{"compound": "distorted cubic TaN(100) without adsorbates", "system": "surface Ta atom (bonded to 5 N, and to Cl and Zr of the adsorbate; 0.5 Å below the adsorbate-free surface's top heavy atom; one of 2 alike) beside intact adsorbed ZrCl4, adsorption density 0.65 nm⁻²", "method": "RPBE ΔSCF on r2SCAN+rVV10 geometries", "remark": "its lab check passed, but had no case like this; the thin slab distorts; the surface is metastable, as it has a lower form; the slab is probably too thin, so it may be 0.4 eV off", "Ta 4f7/2 relative binding energy (substrate line set to zero) [eV]": -0.20}